DFT results

Compound, Space group, System, Functional, Result
trigonal In3GaAl2N6, "P3m1, no. 156", "+2.4% biaxial strain in (0001), no Poisson relaxation", PBEsol, lowest q = 0 optical phonon frequency ν_opt (minus sign if imaginary) 56.34 cm-1
monoclinic BaSrBi2S5, "Cm, no. 8", "[100], [010] shear strain component = +3.6%", r2SCAN, "lowest q = 0 optical phonon frequency ν_opt (minus sign if imaginary) 49.37 cm-1; orientationally averaged electronic relative permittivity εr,∞ 8.331; orientationally averaged refractive index in the long-wavelength limit 2.886"
monoclinic KY2NbO6, "C2/m, no. 12", same cell size and shape as KLa2NbO6, MACE-MPA-0 (machine-learned potential), lowest q = 0 optical phonon frequency ν_opt (minus sign if imaginary) -53.08 cm-1
tetragonal Ga3PAs2, "I-4m2, no. 119", -, LDA, lowest q = 0 optical phonon frequency ν_opt (minus sign if imaginary) 72.14 cm-1
tetragonal CaCu2Zn2, "I4/mmm, no. 139", -, PBEsol, lowest q = 0 optical phonon frequency ν_opt (minus sign if imaginary) 92.82 cm-1; basal-plane ρe-ph at 300 K 8.021 μΩ cm; c-axis electron-phonon resistivity at 300 K 12.37 μΩ cm; electron-phonon coupling constant λ 0.337; average distance an electron travels between collisions at 300 K 11.77 nm
InAlSb2, P3m1, -0.75% biaxial strain in the (0001) plane, PBEsol, lowest q = 0 optical phonon frequency ν_opt (minus sign if imaginary) 35.49 cm-1; average κL at 300 K 11.26 W m⁻¹ K⁻¹; basal-plane (⊥ c) lattice thermal conductivity at T = 300 K 12.03 W m⁻¹ K⁻¹; phonon thermal conductivity along the c-axis at 300 K 9.720 W m⁻¹ K⁻¹; direction-averaged lattice contribution to the thermal conductivity at 300 K with every element isotopically pure 11.34 W m⁻¹ K⁻¹
tetragonal ordered Sr0.5Ca0.5Te, "P4/mmm, no. 123", -, r2SCAN, lowest q = 0 optical phonon frequency ν_opt (minus sign if imaginary) 51.71 cm-1; average κL at 300 K 6.832 W m⁻¹ K⁻¹; basal-plane (⊥ c) lattice thermal conductivity at T = 300 K 6.944 W m⁻¹ K⁻¹; phonon thermal conductivity along the c-axis at 300 K 6.607 W m⁻¹ K⁻¹; direction-averaged lattice contribution to the thermal conductivity at 300 K with every element isotopically pure 6.982 W m⁻¹ K⁻¹
rhombohedral ordered InP0.4As0.4Sb0.2, "R3m, no. 160", -, PET-MAD-S 1.6 (machine-learned potential), lowest q = 0 optical phonon frequency ν_opt (minus sign if imaginary) 30.47 cm-1; average κL at 300 K 12.70 W m⁻¹ K⁻¹; basal-plane (⊥ c) lattice thermal conductivity at T = 300 K 14.11 W m⁻¹ K⁻¹; phonon thermal conductivity along the c-axis at 300 K 9.892 W m⁻¹ K⁻¹; direction-averaged lattice contribution to the thermal conductivity at 300 K with every element isotopically pure 12.73 W m⁻¹ K⁻¹
tetragonal LuSb2O4Cl, "P4/mmm, no. 123", +1.6% (100) biaxial strain, PBEsol, "lowest q = 0 optical phonon frequency ν_opt (minus sign if imaginary) 67.09 cm-1; orientationally averaged electronic relative permittivity εr,∞ 6.169; orientationally averaged refractive index in the long-wavelength limit 2.484"
orthorhombic ordered In0.5Al0.5As0.5Sb0.5, "Pmmn, no. 59", -, PBEsol, lowest q = 0 optical phonon frequency ν_opt (minus sign if imaginary) 44.72 cm-1
tetragonal CuZnHgBS4, "I-4, no. 82", -, PBEsol, lowest q = 0 optical phonon frequency ν_opt (minus sign if imaginary) 52.78 cm-1
KPtO6I, P312, "+1.5% biaxial strain in the (11-20) plane, other dimensions held", r2SCAN, "lowest q = 0 optical phonon frequency ν_opt (minus sign if imaginary) 96.26 cm-1; orientationally averaged electronic relative permittivity εr,∞ 3.785; orientationally averaged refractive index in the long-wavelength limit 1.945"
cubic LiNi7, "Fm-3m, no. 225", same cell size and shape as PtNi7, PET-OMat-S (machine-learned potential), lowest q = 0 optical phonon frequency ν_opt (minus sign if imaginary) 122.8 cm-1
tetragonal Bi3S3O2, "I4/mmm, no. 139", +3% [100] uniaxial strain, r2SCAN+D3(BJ), lowest q = 0 optical phonon frequency ν_opt (minus sign if imaginary) -45.78 cm-1
hexagonal BaRuFeS6, "P-6m2, no. 187", -, r2SCAN, lowest q = 0 optical phonon frequency ν_opt (minus sign if imaginary) 26.57 cm-1
Cu3Au-type Mn3Ge, -, "[001] axis strained by +2.4%, remaining dimensions unchanged", r2SCAN, lowest q = 0 optical phonon frequency ν_opt (minus sign if imaginary) 171.1 cm-1
monoclinic CuNb3O8, "C2/c, no. 15", -, r2SCAN, lowest q = 0 optical phonon frequency ν_opt (minus sign if imaginary) 69.37 cm-1
trigonal ordered Ga0.875Al0.125Te, "P3m1, no. 156", same cell size and shape as Ga7AlSe8, rVV10, lowest q = 0 optical phonon frequency ν_opt (minus sign if imaginary) 19.99 cm-1
rhombohedral Cs2Na2HgSb2, "R-3m, no. 166", -, LDA, lowest q = 0 optical phonon frequency ν_opt (minus sign if imaginary) 23.68 cm-1
orthorhombic Si2CN4, "Aea2, no. 41", "[001], [100] shear strain component = +2.25%", r2SCAN+D3(BJ)-ATM, "lowest q = 0 optical phonon frequency ν_opt (minus sign if imaginary) 96.14 cm-1; orientationally averaged electronic relative permittivity εr,∞ 3.349; orientationally averaged refractive index in the long-wavelength limit 1.830"
tetragonal Nb2Ge3, "I4/mmm, no. 139", -, PBEsol, lowest q = 0 optical phonon frequency ν_opt (minus sign if imaginary) 106.9 cm-1; basal-plane ρe-ph at 300 K 71.37 μΩ cm; c-axis electron-phonon resistivity at 300 K 28.69 μΩ cm; electron-phonon coupling constant λ 0.633; average distance an electron travels between collisions at 300 K 4.010 nm
tetragonal Y2Sb, "P4/nmm, no. 129", -, PBEsol, lowest q = 0 optical phonon frequency ν_opt (minus sign if imaginary) 76.99 cm-1; basal-plane ρe-ph at 300 K 32.59 μΩ cm; c-axis electron-phonon resistivity at 300 K 152.8 μΩ cm; electron-phonon coupling constant λ 0.309; average distance an electron travels between collisions at 300 K 4.744 nm
rhombohedral BaSr2Ga4O9, "R32, no. 155", -, MACE-MPA-0+D3(BJ) (machine-learned potential), lowest q = 0 optical phonon frequency ν_opt (minus sign if imaginary) -139.0 cm-1
tetragonal LiBaSeH, "P4/nmm, no. 129", -, LDA, "lowest q = 0 optical phonon frequency ν_opt (minus sign if imaginary) -175.2 cm-1; orientationally averaged electronic relative permittivity εr,∞ 5.520; orientationally averaged refractive index in the long-wavelength limit 2.349; linear birefringence (e-ray index minus o-ray index) -0.059"